Calculated properties

* a-Ba0.3Al0.28Hf0.23Sc0.19Ox: r2SCAN+rVV10 (remark: a learned potential made the glass) density 5.434 g/cm³, Young's modulus 82.3 GPa, mean coordination of the cations 5.77, mean bond length 2.286 Å, formation energy -3.46 eV/atom
* a-In0.32Sn0.28Zn0.2Zr0.2Ox: r2SCAN meta-GGA (remark: a learned potential made the glass) static dielectric constant 16.2
* amorphous tin indium zinc oxide (Sn0.65In0.24Zn0.11O1.77): r2SCAN meta-GGA (remark: a learned potential made the glass) static dielectric constant 14.6
* a-As–Sb–Se (40 at.% As, 11 at.% Sb and 49 at.% Se): r2SCAN with HSE06's shift (remark: a learned potential made the glass) refractive index at 1550 nm 3.198
* amorphous zinc indium tin oxide (Zn0.5In0.27Sn0.23O1.365): r2SCAN with HSE06's shift (remark: a learned potential made the glass) refractive index at 633 nm 2.131
* amorphous lanthanum gallium oxide (Ga/(La+Ga) = 0.4): r2SCAN meta-GGA (remark: a learned potential made the glass) static dielectric constant 20.7
* a-Ge–Se–S (8 at.% Ge, 61 at.% Se and 31 at.% S): r2SCAN+rVV10 (remark: a learned potential made the glass) density 3.590 g/cm³, Young's modulus 11.9 GPa, mean coordination 2.16, mean bond length 2.282 Å, formation energy 0.0211 eV/atom
* a-Hf0.57Ta0.43Ox: r2SCAN with HSE06's shift (remark: a learned potential made the glass) theoretical Tauc gap 5.01 eV, refractive index at 633 nm 2.069
* a-Si0.375C0.278N0.347:H (28 at.% H, density 2.561 g/cm³): r2SCAN meta-GGA (remark: a learned potential made the glass) static dielectric constant 7.02
* amorphous Si50Ge20Se30: r2SCAN with HSE06's shift (remark: a learned potential made the glass) refractive index at 1550 nm 3.327
* a-GaSnInWOx (Ga:Sn:In:W = 80:10:5:5): r2SCAN with HSE06's shift (remark: a learned potential made the glass) theoretical Tauc gap 3.59 eV, refractive index at 633 nm 1.952
* a-Sn0.54Mg0.3Zn0.16Ox: r2SCAN+rVV10 (remark: a learned potential made the glass) density 5.671 g/cm³, Young's modulus 123 GPa, mean coordination of the cations 5.30, mean bond length 2.045 Å, formation energy -2.01 eV/atom
* a-Si0.5Mg0.27Y0.23Ox: r2SCAN meta-GGA (remark: a learned potential made the glass) static dielectric constant 8.53
* a-Si-B-O-N (cation ratio Si:B = 53:47, N/(N+O) = 0.25): r2SCAN with HSE06's shift (remark: a learned potential made the glass) theoretical Tauc gap 5.31 eV, refractive index at 633 nm 1.592
* a-Ga0.35Al0.27Si0.2Sn0.18Ox: r2SCAN with HSE06's shift (remark: a learned potential made the glass) refractive index at 633 nm 1.783
* amorphous Sn52Al30In18 oxide: r2SCAN meta-GGA (remark: a learned potential made the glass) static dielectric constant 14.3